First-principles data

ordered Ga0.625Al0.375Sb in #160 | DFT (r2SCAN) | formation energy: -0.24 eV/atom
NbRhNi2 in #123 | hybrid DFT (HSE06) | formation energy: -0.39 eV/atom
Ag3Co3Al in R3m, spins ferromagnetic | DFT (r2SCAN) (remark: doubtful) | formation energy: 0.20 eV/atom
V4Cu5O12 in #15 | DFT (PBEsol) (remark: doubtful) | formation energy: -1.60 eV/atom